When CdHfO3 (cadmium hafnate) (space group Cm) is calculated with r²SCAN, the calculated electronic band gap is 2.60 eV.

We ran GGA-PBEsol on a sheet of CdCl2-type NiI2 (space group R-3m) (1 layer) (remark: not the ground state) and found that its E_vac − E_CBM is 4.93 eV.

We ran DFT-LDA on the (100) surface of Cu3Al (space group Pmmn) (6.3 Å film) and found that its density of electronic states g(E) within roughly 0.2 eV on either side of the Fermi level is 0.415 states/eV per atom.

We ran LAK on a (001)-oriented rock salt scandium(III) nitride surface (space group Fm-3m) (13.5 Å thick) and found that its E_vac − E_CBM is 3.32 eV.